Computed values

| Formula | Case | Functional | Remark | Result |
|---|---|---|---|---|
| Zn-Zr co-doped wurtzite Al0.75Sc0.25N with 8.33% Zn and 8.33% Zr on the cation sites | σ = 0, Al28Sc12Zr4Zn4N48 SQS (one configuration), homogeneous P reversal, wurtzite → h-BN-like → inverted wurtzite | HSE06 on r2SCAN+rVV10 geometries | - | calculated band gap Eg (at the transition state) 2.48 eV |
| sphalerite-structure ZnO:Mn (16.7 at.% of cations) | zero pressure, one Zn40Mn8O48 SQS | r2SCAN+rVV10 | the same calculation in HSE06 missed its lab check; an electronic state is unsure; a structure has almost no gap, so the k-mesh may be too coarse | calculated band gap Eg (counting any defect levels) 0.00 eV |